ordered Hf0.5Zr0.5SnO4 in P-1, no. 2, 1 + 1 superlattice; SevenNet-0 (machine-learned potential); elastic Debye temperature θD: 492.9 K